According to r2SCAN+rVV10 with HSE06 band edges, the InS(101)/6H SiC(0001)A heterojunction, fit 2 has an E_v(film) - E_v(substrate) of -0.0386 eV and an E_c(film) - E_c(substrate) of -1.07 eV.

According to r2SCAN+rVV10 with HSE06 band edges, the Cu2ZnSiS4(110)/AlN(10-10) heterojunction has an E_v(film) - E_v(substrate) of 1.13 eV and an E_c(film) - E_c(substrate) of -1.82 eV.

At the r2SCAN+rVV10 with HSE06 band edges level, the AgSbF6(110)/hexagonal Si3N4(10-10) heterojunction shows an E_v(film) - E_v(substrate) of -0.642 eV and an E_c(film) - E_c(substrate) of -3.10 eV.

According to r2SCAN+rVV10 with HSE06 band edges, the BaSrTi2O6(110) [perovskite (100)]/SrTiO3(100) heterojunction has an E_v(film) - E_v(substrate) of 0.134 eV and an E_c(film) - E_c(substrate) of 0.104 eV.

At the r2SCAN+rVV10 with HSE06 band edges level, the CaIn2P2(0001)/InP(111)B heterojunction, fit 2 shows an E_v(film) - E_v(substrate) of 0.590 eV and an E_c(film) - E_c(substrate) of 0.349 eV.

At the r2SCAN+rVV10 with HSE06 band edges level, the RbI(100)/NaBr(100) heterojunction shows an E_v(film) - E_v(substrate) of 0.650 eV and an E_c(film) - E_c(substrate) of -0.0819 eV.

At the r2SCAN+rVV10 with HSE06 band edges level, the KZnF3(100)/trigonal La2O3(0001) heterojunction shows an E_v(film) - E_v(substrate) of -2.17 eV and an E_c(film) - E_c(substrate) of -1.07 eV.

At the r2SCAN+rVV10 with HSE06 band edges level, the ScTaO4(110)/MgTiO3(10-14) heterojunction shows an E_v(film) - E_v(substrate) of 0.789 eV and an E_c(film) - E_c(substrate) of 1.32 eV.